Calculated properties

transition-state theory on r2SCAN+rVV10 with PBEsol's prefactor run on a single Sn adatom at a B step (with a triangular microfacet) of Hf(0001) (remark: this method missed its lab check on barriers; the slab's magnetism may be an artefact) finished: jump rate per path parallel to the step at its foot, 25 °C = 430000 s⁻¹, jump rate per path parallel to the step at its foot, 100 °C = 9e+06 s⁻¹, jump rate per path parallel to the step at its foot, 250 °C = 2.9e+08 s⁻¹, jump rate per path parallel to the step at its foot, 400 °C = 2e+09 s⁻¹
transition-state theory on r2SCAN+rVV10 run on a single Al adatom at an A step (with a square microfacet) of Os(0001) (remark: this method missed its lab check on barriers) finished: jump rate per path parallel to the step at its foot, 25 °C = 0.030 s⁻¹, jump rate per path parallel to the step at its foot, 100 °C = 23 s⁻¹, jump rate per path parallel to the step at its foot, 250 °C = 45000 s⁻¹, jump rate per path parallel to the step at its foot, 400 °C = 3e+06 s⁻¹
transition-state theory on RPBE with r2SCAN+rVV10's prefactor run on a single Ni adatom at a close-packed step of Au(100) (remark: the same calculation in r2SCAN+rVV10 missed its lab check on barriers) finished: jump rate per path parallel to the step at its foot, 25 °C = 1500 s⁻¹, jump rate per path parallel to the step at its foot, 100 °C = 130000 s⁻¹, jump rate per path parallel to the step at its foot, 250 °C = 1.9e+07 s⁻¹, jump rate per path parallel to the step at its foot, 400 °C = 3.1e+08 s⁻¹
transition-state theory on PBEsol run on lone Ni adatom at a square-microfaceted A step on Rh(111) (remark: the same calculation in r2SCAN+rVV10 missed its lab check on barriers) finished: jump rate per path parallel to the step at its foot, 25 °C = 30 s⁻¹, jump rate per path parallel to the step at its foot, 100 °C = 5700 s⁻¹, jump rate per path parallel to the step at its foot, 250 °C = 2.3e+06 s⁻¹, jump rate per path parallel to the step at its foot, 400 °C = 6.2e+07 s⁻¹
transition-state theory on RPBE run on Pt/Co(0001) (single adatom, B step, triangular microfacet) (remark: the same calculation in r2SCAN+rVV10 missed its lab check on barriers; the adatom is metastable, as it's lower once it enters or rearranges the surface) finished: jump rate per path parallel to the step at its foot, 25 °C = 11000 s⁻¹, jump rate per path parallel to the step at its foot, 100 °C = 460000 s⁻¹, jump rate per path parallel to the step at its foot, 250 °C = 3.3e+07 s⁻¹, jump rate per path parallel to the step at its foot, 400 °C = 3.6e+08 s⁻¹
transition-state theory on r2SCAN+rVV10 run on lone Nb adatom at a square-microfaceted A step on Ir(111) (remark: this method missed its lab check on barriers) finished: jump rate per path parallel to the step at its foot, 25 °C = 0.00038 s⁻¹, jump rate per path parallel to the step at its foot, 100 °C = 0.64 s⁻¹, jump rate per path parallel to the step at its foot, 250 °C = 3000 s⁻¹, jump rate per path parallel to the step at its foot, 400 °C = 330000 s⁻¹
transition-state theory on RPBE with PBEsol's prefactor run on a single Zr adatom at a close-packed step of Ta(110) (remark: the same calculation in r2SCAN+rVV10 missed its lab check on barriers) finished: jump rate per path parallel to the step at its foot, 25 °C = 1e+07 s⁻¹, jump rate per path parallel to the step at its foot, 100 °C = 1.2e+08 s⁻¹, jump rate per path parallel to the step at its foot, 250 °C = 2e+09 s⁻¹, jump rate per path parallel to the step at its foot, 400 °C = 9.4e+09 s⁻¹
transition-state theory on r2SCAN+rVV10 with PBEsol's prefactor run on Ti/Pd(111) (single adatom, B step, triangular microfacet) (remark: this method missed its lab check on barriers; the adatom is metastable, as it's lower once it enters or rearranges the surface; the slab's magnetism may be an artefact) finished: jump rate per path parallel to the step at its foot, 25 °C = 1.8e+07 s⁻¹, jump rate per path parallel to the step at its foot, 100 °C = 1.9e+08 s⁻¹, jump rate per path parallel to the step at its foot, 250 °C = 2.7e+09 s⁻¹, jump rate per path parallel to the step at its foot, 400 °C = 1.2e+10 s⁻¹
transition-state theory on r2SCAN+rVV10 run on a single Cr adatom at an A step (with a square microfacet) of Ag(111) (remark: this method missed its lab check on barriers) finished: jump rate per path parallel to the step at its foot, 25 °C = 1.7e+08 s⁻¹, jump rate per path parallel to the step at its foot, 100 °C = 1.2e+09 s⁻¹, jump rate per path parallel to the step at its foot, 250 °C = 1.2e+10 s⁻¹, jump rate per path parallel to the step at its foot, 400 °C = 4.1e+10 s⁻¹
transition-state theory on PBEsol with r2SCAN+rVV10's prefactor run on Au/Re(0001) (single adatom, B step, triangular microfacet) (remark: the same calculation in r2SCAN+rVV10 missed its lab check on barriers) finished: jump rate per path parallel to the step at its foot, 25 °C = 770 s⁻¹, jump rate per path parallel to the step at its foot, 100 °C = 53000 s⁻¹, jump rate per path parallel to the step at its foot, 250 °C = 6.6e+06 s⁻¹, jump rate per path parallel to the step at its foot, 400 °C = 9.6e+07 s⁻¹
transition-state theory on r2SCAN+rVV10 run on lone Sn adatom at a square-microfaceted A step on Zn(0001) (remark: this method missed its lab check on barriers) finished: jump rate per path parallel to the step at its foot, 25 °C = 3.6e+07 s⁻¹, jump rate per path parallel to the step at its foot, 100 °C = 3.2e+08 s⁻¹, jump rate per path parallel to the step at its foot, 250 °C = 4e+09 s⁻¹, jump rate per path parallel to the step at its foot, 400 °C = 1.6e+10 s⁻¹
transition-state theory on PBEsol with r2SCAN+rVV10's prefactor run on a single Co adatom at a B step (with a triangular microfacet) of Mg(0001) (remark: the same calculation in r2SCAN+rVV10 missed its lab check on barriers; the adatom is metastable, as it's lower once it enters or rearranges the surface) finished: jump rate per path parallel to the step at its foot, 25 °C = 2.1e+07 s⁻¹, jump rate per path parallel to the step at its foot, 100 °C = 2e+08 s⁻¹, jump rate per path parallel to the step at its foot, 250 °C = 2.7e+09 s⁻¹, jump rate per path parallel to the step at its foot, 400 °C = 1.1e+10 s⁻¹
transition-state theory on RPBE with PBEsol's prefactor run on single Al adatom at a densely packed step edge of Nb(110) (remark: the same calculation in r2SCAN+rVV10 missed its lab check on barriers; the slab's magnetism may be an artefact) finished: jump rate per path parallel to the step at its foot, 25 °C = 1.5e+06 s⁻¹, jump rate per path parallel to the step at its foot, 100 °C = 3e+07 s⁻¹, jump rate per path parallel to the step at its foot, 250 °C = 9.1e+08 s⁻¹, jump rate per path parallel to the step at its foot, 400 °C = 6e+09 s⁻¹
transition-state theory on RPBE run on lone Ag adatom at a square-microfaceted A step on Ni(111) (remark: the same calculation in r2SCAN+rVV10 missed its lab check on barriers) finished: jump rate per path parallel to the step at its foot, 25 °C = 3.1e+09 s⁻¹, jump rate per path parallel to the step at its foot, 100 °C = 1.1e+10 s⁻¹, jump rate per path parallel to the step at its foot, 250 °C = 5e+10 s⁻¹
transition-state theory on PBEsol with r2SCAN+rVV10's prefactor run on a single In adatom at a close-packed step of Al(100) (remark: the same calculation in r2SCAN+rVV10 missed its lab check on barriers; only a scale, as the barrier is under 3 kT) finished: jump rate per path parallel to the step at its foot, 400 °C = 1.4e+11 s⁻¹
transition-state theory on r2SCAN+rVV10 with PBEsol's prefactor run on a single Co adatom at an A step (with a square microfacet) of Ru(0001) (remark: this method missed its lab check on barriers; the slab's magnetism may be an artefact) finished: jump rate per path parallel to the step at its foot, 25 °C = 14 s⁻¹, jump rate per path parallel to the step at its foot, 100 °C = 3300 s⁻¹, jump rate per path parallel to the step at its foot, 250 °C = 1.6e+06 s⁻¹, jump rate per path parallel to the step at its foot, 400 °C = 4.9e+07 s⁻¹